* thermal ALD of Al3Sc on Al/Sc-terminated Al3Sc(111) from ScCl3, then Al(CH3)3, doses: 10 Pa for 2 s then 100 Pa for 10 s, with 5 s purges: a mean-field microkinetic model on RPBE//rev-vdW-DF2 (worse than guessing on published processes) (remark: this model missed its lab check; saturation is unsure, as dense layers rebuild the surface; no growth of Al3Sc, with solid C favoured; that may be false, as this functional puts deposition too far uphill; not yet steady) net growth per cycle (GPC) of Al at 200 °C 0.0054 atoms/nm², net growth per cycle (GPC) of Sc at 200 °C 0.00 atoms/nm²